Calculated properties

| Crystal | Method | Remark | Minimum adatom–W distance in the ground-state adsorption geometry [Å] | Height above the topmost atom of the clean surface at the most stable adsorption site [Å] | Bader charge at the most stable site [e] | Size of the adatom's Hirshfeld spin moment at its lowest-energy binding site [μB] |
|---|---|---|---|---|---|---|
| a single Mo adatom on W(110) with Ag in a quarter of its top layer | r²SCAN+rVV10 | the added element's arrangement is assumed | 2.44 | 1.37 | -0.04 | 0.00 |